## YZn4Ga in #65
rMS-RPBEl results
electronic DOS in a window of about ±0.2 eV centered on the Fermi energy: 0.273 states/eV per atom